First-principles data

rhombohedral Fe4NiGa2 (R-3m), neutral antisite nickel on the iron sublattice (NiFe) (next to 7 Fe, 4 Ga and 3 Ni), relative to the pure elements, supercell of 28 atoms
functional: PBEsol
defect formation enthalpy ΔH_f: -0.02 eV

orthorhombic Nb5SnGe2 (Fmmm), neutral germanium vacancy (VGe) (site 1 of 2), relative to the pure elements, supercell of 32 atoms
functional: r2SCAN+D3(BJ)-ATM
defect formation enthalpy ΔH_f: 3.00 eV

Hf4Zr2C3N3 (Pmm2), neutral N vacancy (site 2 of 3), 24-atom cell, from the pure elements
functional: PBEsol
defect formation enthalpy ΔH_f: 3.36 eV

Mg2In9Ga (P4/mmm), neutral In vacancy (site 3 of 4), 24-atom cell, from the pure elements
functional: r²SCAN
remark: doubtful
defect formation enthalpy ΔH_f: 0.35 eV

triclinic TaNb5As2P4 (P1), neutral antisite arsenic on the niobium sublattice (AsNb) (site 3 of 5), relative to the pure elements, supercell of 48 atoms
functional: PBEsol
defect formation enthalpy ΔH_f: 4.00 eV

rhombohedral Cd7Se6Te (R3m), neutral cadmium vacancy (VCd) (site 7 of 7), relative to the pure elements, supercell of 42 atoms
functional: WC
remark: doubtful: it includes the strain energy of another functional's geometry
defect formation enthalpy ΔH_f: 3.32 eV

tetragonal InGa3P2Sb2 (P-4m2), neutral antisite phosphorus on the indium sublattice (PIn), relative to the pure elements, supercell of 32 atoms
functional: r2SCAN+SOC
defect formation enthalpy ΔH_f: 2.81 eV

tetragonal Ca2PdH4 (I4/mmm), neutral copper interstitial defect (Cu_i), relative to the pure elements, supercell of 35 atoms
functional: r²SCAN
defect formation enthalpy ΔH_f: 1.23 eV

HfAgZn14 (Amm2), neutral Zn vacancy (next to 1 Ag, 1 Hf and 12 Zn), 32-atom cell, from the pure elements
functional: r2SCAN+D3(BJ)-ATM+SOC
remark: doubtful: it includes the strain energy of another functional's geometry
defect formation enthalpy ΔH_f: 0.80 eV

MgCd3Zn2O6 (R3), neutral O vacancy (site 4 of 4), 24-atom cell, from the pure elements
functional: PBEsol+D3(BJ)
remark: doubtful: it includes the strain energy of another functional's geometry
defect formation enthalpy ΔH_f: 2.82 eV

orthorhombic PdAu14In (Amm2), neutral gold vacancy (VAu) (site 2 of 7), relative to the pure elements, supercell of 32 atoms
functional: HSE06
remark: doubtful: it includes the strain energy of another functional's geometry
defect formation enthalpy ΔH_f: 0.63 eV

tetragonal Ta4AlGe (I422), neutral tantalum vacancy (VTa), relative to the pure elements, supercell of 24 atoms
functional: r²SCAN
defect formation enthalpy ΔH_f: 2.82 eV

tetragonal Pd4AuZn5 (P4/mmm), neutral antisite zinc on the gold sublattice (ZnAu), relative to the pure elements, supercell of 40 atoms
functional: r²SCAN
defect formation enthalpy ΔH_f: 0.31 eV

hexagonal PdMoP2 (P63/mmc), neutral phosphorus vacancy (VP), relative to the pure elements, supercell of 32 atoms
functional: vdW-DF-cx
remark: doubtful: it includes the strain energy of another functional's geometry
defect formation enthalpy ΔH_f: 2.08 eV

Ba3Mn2WO9 (P-3m1), neutral Li interstitial, 30-atom cell, from the pure elements
functional: r2SCAN+rVV10
remark: doubtful: it includes the strain energy of another functional's geometry
defect formation enthalpy ΔH_f: 0.37 eV

BaAu2SnSb (I-4m2), neutral Sb vacancy, 25-atom cell, from the pure elements
functional: vdW-DF3-opt1
remark: doubtful: it includes the strain energy of another functional's geometry
defect formation enthalpy ΔH_f: 1.15 eV

tetragonal Pt4NiAu (P4/mmm), neutral platinum vacancy (VPt) (next to 4 Au and 8 Pt), relative to the pure elements, supercell of 24 atoms
functional: r²SCAN
defect formation enthalpy ΔH_f: 0.69 eV

Hf3ZrO8 (Pm), neutral Zr vacancy, 48-atom cell, from the pure elements
functional: r2SCAN+D3(BJ)
remark: doubtful: it includes the strain energy of another functional's geometry
defect formation enthalpy ΔH_f: 16.35 eV

monoclinic Ga4AlAs2Sb3 (Cm), neutral gallium vacancy (VGa) (next to 1 As and 3 Sb), relative to the pure elements, supercell of 30 atoms
functional: r2SCAN+D3(BJ)
remark: doubtful: it includes the strain energy of another functional's geometry
defect formation enthalpy ΔH_f: 2.81 eV

tetragonal ScHf3Ir12 (P4/mmm), neutral hydrogen interstitial defect (H_i), relative to the pure elements, supercell of 32 atoms
functional: vdW-DF-cx
remark: doubtful: it includes the strain energy of another functional's geometry
defect formation enthalpy ΔH_f: -0.24 eV

orthorhombic Al4NP3 (Amm2), neutral nitrogen vacancy (VN), relative to the pure elements, supercell of 32 atoms
functional: HSE06
remark: doubtful: it includes the strain energy of another functional's geometry
defect formation enthalpy ΔH_f: 3.42 eV

tetragonal TaW2Mo5 (I4/mmm), neutral tungsten vacancy (VW), relative to the pure elements, supercell of 32 atoms
functional: r²SCAN
defect formation enthalpy ΔH_f: 4.06 eV

tetragonal MgZr4N5 (I4/m), neutral zirconium vacancy (VZr), relative to the pure elements, supercell of 30 atoms
functional: r²SCAN
defect formation enthalpy ΔH_f: 3.59 eV

trigonal Cd8S7Se (P3m1), neutral sulfur vacancy (VS) (site 5 of 7), relative to the pure elements, supercell of 48 atoms
functional: r²SCAN
remark: doubtful: two programs disagree under PBEsol
defect formation enthalpy ΔH_f: 3.05 eV